r2SCAN run on LaCoPdP2, (110) film, about 8 Å thick ({100} on the underlying tetragonal axes), with Fe for the outermost Co finished: near-Fermi-level density of states (DOS, window half-width ≈ 0.2 eV) = 0.532 states/eV per atom, spin polarization near the Fermi level = -21.34 %, max. atomic spin moment ms = 2.807 μ_B
rev-vdW-DF2 run on 4H(b)-TaSe2, O_Se (site 2 of 2), 1 in every 24 substituted finished: substitution energy = -2.1 eV
r2SCAN run on tetragonal MgIn2Se4(101) (space group I-42m), 20.7 Å thick film finished: calculated band gap = 1.3 eV
HSE06 run on orthorhombic Ca3Pt3Ni2PdGe6 (space group F222) finished: near-Fermi-level density of states (DOS, window half-width ≈ 0.4 eV) = 0.408 states/eV per atom